DFT results

Crystal & Space group & Theory & Result \\
\hline
Sr₄LaFe₄CrO₁₅ & Cm & DFT-r2SCAN & shear modulus 98 GPa; Young's modulus 248 GPa \\
CuZn₂AlS₄ & I4̄2m & r2SCAN+rVV10 & density 3.87 g/cm³; energy above competing phases 1 meV/atom; cohesive energy 3.91 eV/atom \\
ScZr₂Si₂(221) surface & P4/mbm & r2SCAN+rVV10 & surface energy 2.09 J/m2 \\
Bi₃O₂S₃ & I4/mmm & r2SCAN+rVV10 & calculated least direct gap 0.52 eV \\